DFT results

amorphous oxide of In and Zn in the atomic ratio 1:1, O atom (neighbours Zn at 2.04 Å (which has 4 O), Zn at 2.07 Å (4 O), In at 2.15 Å (5 O), In at 2.21 Å (6 O); 2.74 Å from the defect) at an O vacancy (charge 0; the missing O was bonded to 2 In and 2 Zn; nearest metals Zn at 1.6 Å, In at 2.0 Å, Zn at 2.1 Å, In at 2.3 Å and Zn at 3.4 Å) | LAK on r2SCAN geometries (remark: such values missed their lab check; a learned potential made the glass; it may ionize in a larger cell) | ¹⁷O quadrupolar coupling constant C_Q: 2.31 MHz | electric field gradient asymmetry parameter: 0.80
SnS-type phase of monolayer SnS, at +2% strain along the armchair axis with the other axis held, in a form with no polar shift, on the polar form's lattice | GGA-PBEsol (remark: not checked against measurements) | E − E<sub>polar</sub>: 12.58 meV per 4-atom cell
wurtzite GaN with Mg on 16.7% of the cation sites and Ge on 16.7% of the cation sites, stress-free, one quasi-random Ga32Mg8Ge8N48 cell | r2SCAN+rVV10 (remark: not checked against measurements) | piezoelectrically stiffened longitudinal sound velocity along the c axis: 8.04 km s⁻¹
Si0.5Ge0.5(100)-(2×1), with one Cl on each dimer atom, reaction Cl* + GeH4 → H* + GeH3Cl, 1.22 nm² cell | r2SCAN+rVV10 (remark: not checked against measurements; one random arrangement of the alloy) | reaction energy to the adsorbed products, relative to the separated reactants: 0.02 eV | overall reaction energy, separated reactants to separated products: 0.05 eV | ΔE<sub>des</sub> (gaseous product): 0.03 eV